{"formula": "silanol-terminated SiO2 (α-cristobalite, (101) face) with 4.9 single ≡Si–OH sites per nm²", "case": "surface O atom (bonded to Si, and to Ga of the adsorbate; 0.3 Å below the adsorbate-free surface's top heavy atom) beside the adsorbed product of the step O-GaMe2* + H2O → O-GaMe(OH)* + CH4 (earlier: GaMe3 binds at O-H and loses Me as CH4), surface coverage 0.61 nm⁻²", "xc": "r2SCAN+rVV10", "remark": "the product may have lower forms", "bond length d(O-Si) [Å]": 1.59, "r(O_surf–Ga_ads) [Å]": 1.81}
{"formula": "gaseous SnMeI2", "case": "name: diiodo(methyl)tin", "xc": "r2SCAN-D4//ωB97X-D3(BJ)", "remark": "not checked against measurements; probably a little low, as the bonds to iodine come out too short", "vertical electron affinity (VEA) [eV]": 2.31, "anion VDE [eV]": 3.30}